[r²SCAN with HSE06 band edges] MgTeO4 in P2/c, Sm on Mg's site (remark: further charges may be stable): number of unpaired non-4f electrons (q = +1) = 0.00, number of unpaired non-4f electrons (q = 0) = 1
[HSE] La10S19 in P42/n, (100) surface, ending in S over La2S2, from the bulk band edges: IP = 4.8 eV
[r²SCAN] MgIr4ZnGa2 in P4/mmm, (101) slab, outermost layer half a layer of Ir, subsurface 2 Ga: vacuum work function = 5.0 eV
[r²SCAN] CaMgGe2O6 in C2/c, (010) surface, ending in 2 O over Ca, from the bulk band edges: IP = 7.7 eV
[r²SCAN] Zr(Zn0.75V0.25)2 in Fd-3m, random solid solution: atomic volume = 17 Å³/atom
[r²SCAN+rVV10 with HSE06 band edges] wurtzite InSb in P63mc, In on Sb's site, in the growth that favours it most: defect formation energy at the valence band maximum (q = 0) = 1.47 eV, defect formation energy at the valence band maximum (q = -1) = 1.56 eV, defect formation energy at the valence band maximum (q = -2) = 1.91 eV
[r²SCAN] ZrSn2 in Fddd, dilute Mo solute (remark: it replaces Zr): ΔH_sol at saturation = 0.96 eV, volume change of the host lattice = -10.2 Å³ per solute atom
[r²SCAN+rVV10 with HSE06 band edges] Zr3Sn2Se8 in C2/m, zirconium vacancy defect (VZr), on the 2a site, fractional coordinates 0, 0, 0 (remark: further charges may be stable): donor level (+/0) above Ev = 0.01 eV, donor level (+/0) below Ec = 0.89 eV, transition level (0/2-) above Ev = 0.07 eV, transition level (0/2-) below Ec = 0.82 eV, transition level (2-/4-) above Ev = 0.07 eV, transition level (2-/4-) below Ec = 0.82 eV
[r²SCAN] Al2Ti7O15 in C2/m, (100) slab, outermost layer O, subsurface TiO: vacuum work function = 3.9 eV
[r²SCAN with HSE06 band edges] sinoite (Si2ON2), copper on the silicon site (CuSi): triple acceptor level (2-/3-) above Ev = 5.53 eV, triple acceptor level (2-/3-) below Ec = 1.08 eV
[HSE] wurtz-stannite Cu2CdSiS4, sulfur vacancy defect (VS), on the 4b lattice site at 0.22, 0.84, 0.87: transition level (2+/0) above Ev = 0.25 eV, transition level (2+/0) below Ec = 2.09 eV, acceptor level (0/-) above Ev = 2.01 eV, acceptor level (0/-) below Ec = 0.32 eV, double acceptor level (-/2-) above Ev = 2.15 eV, double acceptor level (-/2-) below Ec = 0.18 eV
[r²SCAN+rVV10 with HSE06 band edges] NaInSnS4 in I-4, S vacancy: transition level (2+/0) above Ev = 1.15 eV, transition level (2+/0) below Ec = 2.03 eV, acceptor level (0/-) above Ev = 2.85 eV, acceptor level (0/-) below Ec = 0.33 eV, double acceptor level (-/2-) above Ev = 2.94 eV, double acceptor level (-/2-) below Ec = 0.23 eV
[r²SCAN] MgNb2O4 in Pbcm, (011) slab, outermost layer Nb, subsurface 2 O, from the bulk band edges: EA = 1.9 eV
[r²SCAN+rVV10 with HSE06 band edges] HgInAsSe in R3m, V on In's site, in the growth that favours it most: defect formation energy at the valence band maximum (q = +2) = 1.56 eV, defect formation energy at the valence band maximum (q = +1) = 1.42 eV, defect formation energy at the valence band maximum (q = 0) = 1.42 eV, defect formation energy at the valence band maximum (q = -1) = 2.49 eV
[r²SCAN with HSE06 band edges] HgGa4P4Se in R3m, nickel on the gallium site (NiGa), under growth conditions most conducive to the defect, on the 3a site at (0, 0, 0.59): formation energy with the Fermi level at midgap = 1.22 eV
[HSE] 2H-WS2 in P63/mmc, carbon–oxygen complex (CS–OS): total magnetic moment in charge state -2 = 0 Bohr magnetons
[r²SCAN with HSE06 band edges] MgGeN2 in Cm, antimony on the germanium site (SbGe), 2a site (0.5, 0, 0.51), in equilibrium with the host's decomposition products (remark: further charges may be stable): formation energy with the Fermi level at midgap = 1.93 eV
[r²SCAN with HSE06 band edges] SbP5O14 in Pnma, antimony self-interstitial (Sb_i), growth conditions giving the lowest defect formation energy (remark: further charges may be stable): defect formation energy at the valence band maximum (q = +5) = -10.51 eV, defect formation energy at the valence band maximum (q = +4) = -8.59 eV, defect formation energy at the valence band maximum (q = +3) = -7.58 eV, defect formation energy at the valence band maximum (q = +2) = -3.54 eV, defect formation energy at the valence band maximum (q = +1) = -0.89 eV
[r²SCAN] Rb2MoO2F4 in Ama2, excess electron self-trapped as a small polaron: energy gain upon self-trapping = 1.09 eV, level depth from the CBM (E_CBM − E) = 2.29 eV, strain energy of the distorted lattice = 1.20 eV, barrier height for site-to-site hopping = 0.28 eV
[HSE] Y3BiO7 in P-1, bismuth self-interstitial (Bi_i): transition level (3+/+) above Ev = 1.40 eV, transition level (3+/+) below Ec = 1.65 eV
[r²SCAN with HSE06 band edges] α-Al2O3, beryllium on the aluminum site (BeAl): unpaired-spin count for q = +3 = 0.00, unpaired-spin count for q = 0 = 1, unpaired-spin count for q = -1 = 0.00
[r²SCAN] Na3VO3S in R3c, neutral oxygen vacancy defect (Va_O), oxygen-rich environment: unrelaxed defect formation energy = 5.72 eV, variation of the total magnetic moment = 0.0 Bohr magnetons
[r²SCAN with HSE06 band edges] SrCa2O3 in P-3m1, Li on Ca's site, in the growth that favours it most (remark: further charges may be stable): formation energy with the Fermi level at midgap = 0.16 eV
[r²SCAN+rVV10 with HSE06 band edges] molybdenite (MoS2) in P63/mmc, tellurium on the sulfur site (TeS), growth conditions giving the lowest defect formation energy: formation energy with the Fermi level at midgap = 0.22 eV